r2SCAN predicts that a Zn atom (bonded to 4 O; 2.75 Å from the defect) at an O vacancy holding one H (charge -1; as H on metal; the missing O was bonded to 1 In and 2 Ga; nearest metals Ga at 1.6 Å, Ga at 1.8 Å, In at 2.3 Å, Zn at 3.2 Å and Zn at 3.2 Å) in low-density amorphous structure of InGaZnO₄ at 4.75 grams per cubic centimetre (remark: such values missed their lab check; a learned potential made the glass; metals trap two of the electrons, and in HSE06 such forms are almost never as stable as charge +1) has a quadrupole coupling C_Q of ⁶⁷Zn of 22.2 MHz and a field-gradient asymmetry η of 0.33.